BeAg₂SiTe₄ (I4̄, #82)
functional: r²SCAN with spin-orbit coupling
bandgap computed using r2SCAN with SOC: 1.11 eV